First-principles data

Q: What does DFT (PBEsol) give for the hexagonal TiHfN2 (11-20) surface (P6_3/mmc) (7.7 Å thick)?
A: The density of electronic states g(E) within roughly 0.2 eV on either side of the Fermi level is 0.412 states/eV per atom.

Q: What does DFT (r2SCAN) give for orthorhombic Ir2TbB2 (Fddd)?
A: The density of electronic states g(E) within roughly 0.2 eV on either side of the Fermi level is 0.753 states/eV per atom, the spin polarization near EF is -44.94 % and the maximum local spin moment is 5.902 μ_B.

Task: estimate the AM05 result for the tetragonal Ni4Mo (101) surface (I4/m) (8.9 Å thick).
Answer: density of electronic states g(E) within roughly 0.2 eV on either side of the Fermi level 1.056 states/eV per atom

Q: What does HISS+SOC give for the tetragonal PdPt2Ti2 (100) surface (P4/mbm) (7.3 Å thick)?
A: The density of electronic states g(E) within roughly 0.2 eV on either side of the Fermi level is 0.487 states/eV per atom.

Task: estimate the r2SCAN+SOC result for the tetragonal Ti3Sb (101) surface (I4/mcm) (9.3 Å thick).
Answer: density of electronic states g(E) within roughly 0.2 eV on either side of the Fermi level 0.971 states/eV per atom

Q: What does DFT (LDA) give for the tetragonal CuRuCaSi2 (100) surface (I-4m2) (9.9 Å thick)?
A: The density of electronic states g(E) within roughly 0.2 eV on either side of the Fermi level is 0.522 states/eV per atom.

Q: What does HSEsol give for the orthorhombic W3Ti (010) surface (Immm) (4.4 Å thick)?
A: The density of electronic states g(E) within roughly 0.2 eV on either side of the Fermi level is 0.795 states/eV per atom.

Q: What does DFT (r2SCAN) give for orthorhombic InHf2B2 (Cmmm)?
A: The density of electronic states g(E) within roughly 0.2 eV on either side of the Fermi level is 0.284 states/eV per atom.

Q: What does DFT (r2SCAN) give for the hexagonal Ta2Zr (10-10) surface (P6_3/mmc) (14.4 Å thick)?
A: The density of electronic states g(E) within roughly 0.2 eV on either side of the Fermi level is 1.375 states/eV per atom.

Q: What does HISS give for the triclinic Pt3La3Ge (010) surface (P-1) (10.9 Å thick)?
A: The density of electronic states g(E) within roughly 0.2 eV on either side of the Fermi level is 0.581 states/eV per atom.

Q: What does DFT (r2SCAN) give for the orthorhombic Ag5Au6Ge (001) surface (Immm) (12.2 Å thick) (remark: doubtful: the k-mesh, or the interpolation on it, may be too coarse)?
A: The density of electronic states g(E) within roughly 0.2 eV on either side of the Fermi level is 0.238 states/eV per atom.

Task: estimate the rev-vdW-DF2 result for the tetragonal Mo2V (001) surface (I4/mmm) (18.4 Å thick).
Answer: density of electronic states g(E) within roughly 0.2 eV on either side of the Fermi level 1.025 states/eV per atom